DFT results

Compound & Space group & Case & Theory & Remark & Result \\
\hline
PtCs2STe & No. 44 & - & DFT-PBEsol & - & highest zone-centre vibration of the computed cell 301.3 cm⁻¹ \\
SrCa2SiCl2 & Immm & - & DFT-PBEsol & doubtful: it relaxed to a cell whose proportions differ from the given one's by over 8% & highest zone-centre vibration of the computed cell 296.3 cm⁻¹ \\
Li2Ag3NaSb2 & No. 156 & - & PET-OMat-S (machine-learned potential) & - & highest zone-centre vibration of the computed cell 333.7 cm⁻¹ \\
Mg4CoNiO6 & C2/m & - & DFT-HSE06 & - & highest zone-centre vibration of the computed cell 645.8 cm⁻¹; largest spin moment on one atom 2.688 μB; energy of mixing from Mg2NiO3 and Mg2CoO3 in the P-3m1 structure 1.766 meV/atom \\
ordered In2Si0.5Ge1.5O7 & No. 1 & - & DFT-HSE06 & - & highest zone-centre vibration of the computed cell 1129 cm⁻¹ \\
Co3NiF4Br4 & Cm & - & r2SCAN+rVV10 & - & highest zone-centre vibration of the computed cell 390.0 cm⁻¹; largest spin moment on one atom 2.609 μB; energy of mixing from CoFBr and NiFBr in the P21/m structure 2.309 meV/atom \\
GdIr2Si2 & I4/mmm & +2% biaxial strain in the (001) plane & PET-OMat-S (machine-learned potential) & - & highest zone-centre vibration of the computed cell 460.6 cm⁻¹; energy relative to the unstrained cell 13.89 meV/atom; mean in-plane stress, positive in tension 6.364 GPa \\
H2InI2Br3 & P1 & - & HSE06+D3(BJ) & - & highest zone-centre vibration of the computed cell 2174 cm⁻¹; energy of mixing from H2InI5 and H2InBr5 in the P1 structure 12.31 meV/atom \\